First-principles data

- β1-Cu3Al in Fm-3m, no. 225, substitutional Pd on the Al site, 12.5% Pd doping: DFT-r2SCAN average DOS within approximately ±0.4 eV of the Fermi level 0.261 states/eV per atom
- LiVN2 in I-42d, no. 122, substitutional Sn on the vanadium site, sublattice concentration 1/10: DFT-PBEsol total magnetic moment per cell 0.999 Bohr magnetons, maximum local spin moment 0.063 Bohr magnetons
- Cs4KCuBi2 in R-3m, no. 166: DFT-PBEsol (remark: doubtful: the gap is so narrow that the bands may be inverted) electron effective mass m* 0.16 m0
- Mg6Ga5Al in Immm, no. 71, neutral Ga vacancy (site 1 of 3), supercell of 36 atoms: HSE12s average DOS within approximately ±0.4 eV of the Fermi level 0.320 states/eV per atom
- Ga4AlPSb4(100) surface in Imm2, no. 44, 4.2-Å-thick slab: DFT-PBEsol electron affinity 4.26 eV
- Mg2SeTe(110) surface in P4/mmm, no. 123, 11.4-Å-thick slab: DFT (LDA) (remark: doubtful: it includes the strain energy of another functional's geometry) γ_surf 0.33 J m⁻²
- Ni3Cu in C2/m, no. 12, substitutional Cd on the Cu site, sublattice concentration 1/9: DFT-PBEsol average DOS within approximately ±0.4 eV of the Fermi level 1.282 states/eV per atom, degree of spin polarisation around E_F -54.82 %, maximum local spin moment 0.664 Bohr magnetons
- MoFe2Pt3 in P4/mmm: DFT-r2SCAN magnetic moment per atom 1.19 μB per atom
- Sr2ScBiO6 in P21/c, (010) surface, 11.6 Å film: DFT-PBEsol γ_surf 1.19 J m⁻²
- Mg2PtSn in P63/mmc, (0001) surface, 8.4 Å film: mTASK work function Φ 1.52 eV
- Y5Ge3 in P6_3/mcm, no. 193: DFT-PBEsol average DOS within approximately ±0.4 eV of the Fermi level 0.644 states/eV per atom
- HfRu2Ge in Fm-3m, no. 225: DFT-PBEsol (remark: doubtful) average DOS within approximately ±0.2 eV of the Fermi level 0.098 states/eV per atom
- AuAl in Pnma: DFT-r2SCAN lattice parameter a 6.176 Å, unit-cell parameter b 3.548 Å, c-axis lattice parameter 6.297 Å
- In2GeTe(110) surface in I-42d, no. 122, 4.5-Å-thick slab: DFT-HSE06 average distance from each atom to its closest neighbor 2.684 Å, film thickness (nucleus to nucleus) 3.285 Å, shortest interatomic distance 2.638 Å
- Mg3Zn8Al in R3m, no. 160: PET-OMat-S (machine-learned potential) G_VRH 15.75 GPa, VRH Young's modulus 43.65 GPa, second-order elastic constant C11 90.22 GPa, second-order elastic constant C12 52.38 GPa, second-order elastic constant C13 48.57 GPa, second-order elastic constant C33 95.10 GPa
- Rb2TiF5 in Immm: DFT-PBEsol bulk modulus 38 GPa
- SrPtIn in P31m, no. 157, substitutional Pb on the In site, sublattice concentration 1/9: DFT-r2SCAN substitution energy 0.23 eV
- Pd12CuSn3 in P4/mmm, no. 123, substitutional Bi on the Sn site (site 1 of 2), sublattice concentration 1/6: DFT-HSE06 substitution energy 0.86 eV
- TaCrGaC in P-3m1, no. 164: DFT-r2SCAN lattice parameter a 3.002 Å, c-axis lattice parameter 12.91 Å, mass density 10.37 g/cm^3, average distance from each atom to its closest neighbor 2.211 Å, shortest interatomic distance 1.996 Å
- Pt7Sn in Fm-3m, no. 225, substitutional Ni on the Pt site (next to 12 Pt), sublattice concentration 1/28: DFT-r2SCAN lattice parameter a 7.948 Å, avg. dopant–NN distance (12 neighbors) 2.770 Å, relative change in volume per atom -0.697 %
- BaLaCuS3 in Pnma, no. 62, substitutional Pb on the Cu site, sublattice concentration 1/8: DFT-HSE06 (remark: doubtful: the cell isn't fully relaxed) calculated max. energy gap near E_F 1.366 eV, calculated energy gap between occupied and unoccupied states 0.000 eV
- Ag2In(010) surface in Pnma, no. 62, 4.2-Å-thick slab: MS1 (remark: doubtful) average DOS within approximately ±0.2 eV of the Fermi level 0.276 states/eV per atom
- K2PdF3Br in Amm2, no. 38: DFT-HSE06 calculated direct band gap 2.797 eV
- IrAl3 in P6_3/mmc, no. 194: rMS-RPBEl average DOS within approximately ±0.2 eV of the Fermi level 0.234 states/eV per atom
- LuNiAl2 in Cmcm, (001) surface, 13.5 Å film: BLYP average DOS within approximately ±0.2 eV of the Fermi level 0.575 states/eV per atom
- ICl in Cmcm, no. 63: HSE06+D3(BJ) calculated max. energy gap near E_F 2.618 eV, calculated energy gap between occupied and unoccupied states 2.618 eV
- Pd3CuZn(001) surface in Cmcm, no. 63, 6.1-Å-thick slab: DFT-HSE06 work function Φ 4.81 eV
- BaSeAsPO8 in Cm: r2SCAN+D3(BJ) (remark: doubtful) m_h* (harmonic average over directions) 1.999 m0
- PtIn2 in Fm-3m, no. 225: HSEsol average DOS within approximately ±0.4 eV of the Fermi level 0.324 states/eV per atom
- Ta2WRu9 in P4/mmm, no. 123, neutral W on the Ru site (site 1 of 4), 48-atom supercell, referenced to the pure elements: r2SCAN+SOC (remark: doubtful: it includes the strain energy of another functional's geometry) defect formation enthalpy ΔH_f 0.71 eV
- NaAg2PS4 in I-42m, no. 121, neutral Ag vacancy, 32-atom supercell, referenced to the pure elements: r2SCAN+D3(BJ)-ATM (remark: doubtful: it includes the strain energy of another functional's geometry) defect formation enthalpy ΔH_f 0.83 eV
- CoSn4(010) surface in Ccce, no. 68, 11.5-Å-thick slab: DFT-r2SCAN (remark: doubtful) calculated bandgap energy 0.00 eV